Calculated properties

PBEsol run on Ru4Cu5Al3 [P3m1, no. 156] finished: volume = 12.7 Å³/atom
r2SCAN run on La2Cu2ZnCd [P-3m1, no. 164] finished: energy of formation = -0.25 eV/atom